DFT results

Cu(100) at a terrace loading of 1.0 F/nm², etch step *CuF + *F → CuF2(g) (the Cu is an adatom, and takes F from the terrace), cell area 1.01 nm²; RPBE//r2SCAN+rVV10 (remark: not checked against measurements; the open-shell product is less sure); reaction energy (to the separated products) 1.93 eV; desorption energy of the gaseous product 2.19 eV
reaction Al(CH3)* → Al* + CH3* on Al/Ni-terminated NiAl(110) precovered with 12.8 Al per nm², A = 0.94 nm²; rev-vdW-DF2 (remark: this method puts whole depositions too far uphill; the surface itself rearranges); reaction energy (each species adsorbed separately) 0.32 eV